DFT results

formula & symmetry & theory & remark & energy of mixing from Cs2NaUCl6 and K2NaUCl6 in the Fm-3m structure [meV/atom] \\
\hline
cubic Cl6 Cs1 K1 Na1 U1 & F$\bar{4}$3m & PBEsol+SOC & doubtful: the cell and its end members may not have kept one structure & 0.382 \\